Li5IrO6 (space group C2/m)
functional: r2SCAN
DOS at the Fermi level: 0.32 per eV per atom